Q: What does MS1 give for an ordered MgPbSe1.5Te0.5(010) slab (#1) (10.4 Å slab) (remark: doubtful: the cell's symmetry or starting geometry may have kept it from a lower structure)?
A: The VBM depth below vacuum is 4.84 eV.